DFT results

Calculations on neutral Ag_i in cubic Cs2AgFeCl6 (40-atom simulation cell) with PBEsol (remark: not the ground state; doubtful: the moment doesn't fit the electron count, so bands are partly filled on this k-mesh) yield a net μ_spin per cell of 17.5 Bohr magnetons and a maximum atom-resolved spin moment of 3.633 Bohr magnetons.
Calculations on In substituting for Nb in FeNbF6 in Fm-3m (1 in 4) with r²SCAN yield a net μ_spin per cell of 14 Bohr magnetons and a maximum atom-resolved spin moment of 3.688 Bohr magnetons.
Calculations on Mg substituting for Al in InGaAl2N4 in I-42m (1 in 8) with SOGGA (remark: doubtful) yield a net μ_spin per cell of 0.265 Bohr magnetons and a maximum atom-resolved spin moment of 0.033 Bohr magnetons.
With GAM, we obtain for neutral Vac_Al (5-fold site) in Al2O3 in P63/mmc (40-atom simulation cell) a net μ_spin per cell of 3 Bohr magnetons and a maximum atom-resolved spin moment of 0.434 Bohr magnetons.
Calculations on a neutral Ge vacancy (site 2 of 2) in Ge3SiC4 in P-6m2 (32-atom cell) with r2SCAN+D3(BJ) yield a net μ_spin per cell of 4 Bohr magnetons and a maximum atom-resolved spin moment of 0.522 Bohr magnetons.
Calculations on Pb substituting for La in rhombohedral LaAlO3 in R-3c (1 in 8) with PBEsol yield a net μ_spin per cell of 0.926 Bohr magnetons and a maximum atom-resolved spin moment of 0.148 Bohr magnetons.
With AM05, we obtain for neutral Vac_S (site 2 of 2) in CsScS2 in R3m (28-atom simulation cell) (remark: doubtful: the moment doesn't fit the electron count, so bands are partly filled on this k-mesh) a net μ_spin per cell of 1.11 Bohr magnetons and a maximum atom-resolved spin moment of 0.093 Bohr magnetons.
With r²SCAN, we obtain for a neutral Cr vacancy in Ti3CrRu4 in P4/mmm (32-atom cell) (remark: doubtful) a net μ_spin per cell of 5.201 Bohr magnetons.